PtRuTa₂ (Cmmm) (-1.6% uniaxial deformation along [001]) was studied in r²SCAN, where its a-axis lattice constant equals 7.596 Å, its cell length b equals 8.193 Å, its lattice constant c equals 4.106 Å, its ρ_calc equals 17.11 g cm⁻³, its average nearest-neighbor distance equals 2.726 Å and its minimum first-shell distance around Pt equals 2.793 Å.
In₂GeS₄ (I4̄m2) (at 4 gigapascals) was studied in r²SCAN, where its a-axis lattice constant equals 5.294 Å, its lattice constant c equals 10.19 Å, its ρ_calc equals 5.005 g cm⁻³, its average nearest-neighbor distance equals 2.544 Å, its minimum first-shell distance around Ge equals 2.550 Å and its first-shell Ge bond distance (max.) equals 2.647 Å.
W₇Ti₂ (P3̄m1) (+1.2% uniaxial deformation along [11̄00]) was studied in r²SCAN, where its a-axis lattice constant equals 4.520 Å, its lattice constant c equals 8.174 Å, its ρ_calc equals 16.02 g cm⁻³, its average nearest-neighbor distance equals 2.691 Å, its minimum first-shell distance around Ti equals 2.724 Å and its first-shell Ti bond distance (max.) equals 3.177 Å.
In₂NiCu₂Ag₃ (R3m) was studied in r²SCAN, where its a-axis lattice constant equals 4.472 Å, its lattice constant c equals 22.15 Å, its ρ_calc equals 9.598 g cm⁻³, its average nearest-neighbor distance equals 2.629 Å, its minimum first-shell distance around Ag equals 2.684 Å and its first-shell Ag bond distance (max.) equals 3.253 Å.
Measurements on PtS2 (P-3m1) at ambient pressure find a density of 7.66 g/cm³ (298 K). platinum disulfide (R3̄m) (at 6 gigapascals) was studied in HSE06+D3, where its a-axis lattice constant equals 3.456 Å, its lattice constant c equals 16.86 Å, its ρ_calc equals 7.406 g cm⁻³, its average nearest-neighbor distance equals 2.347 Å, its minimum first-shell distance around Pt equals 2.347 Å and its first-shell Pt bond distance (max.) equals 2.347 Å.
CmPt₂ (Fd3̄m) (at 6 gigapascals) was studied in GGA-PBEsol, where its a-axis lattice constant equals 7.552 Å, its ρ_calc equals 19.66 g cm⁻³, its average nearest-neighbor distance equals 2.824 Å, its shortest Cm nearest-neighbour distance equals 3.131 Å, its maximum distance from Cm to its first-shell neighbors equals 3.270 Å and its volume strain ε_V equals -3.017 %.
GaInNb₄C₂ (P6̄m2) ((0001) plane strained biaxially by -0.8%) was studied in r²SCAN, where its a-axis lattice constant equals 3.134 Å, its lattice constant c equals 14.10 Å, its ρ_calc equals 8.032 g cm⁻³, its average nearest-neighbor distance equals 2.368 Å, its minimum first-shell distance around Ga equals 2.827 Å and its first-shell Ga bond distance (max.) equals 3.134 Å.
In experiments on YbNaCs2Cl6 (Fm-3m), a = 10.59 Å (cubic elpasolite, 10 K, elastic neutron diffraction). elpasolite YbNaCs₂Cl₆ was studied in HSE, where its a-axis lattice constant equals 10.75 Å, its ρ_calc equals 3.604 g cm⁻³ and its average nearest-neighbor distance equals 2.847 Å.